Al3InO4 [Amm2]
functional: SG4
remark: doubtful: the cell and its end members may not have kept one structure
mixing energy relative to InO and AlO in the I4/mmm structure: -19.66 meV/atom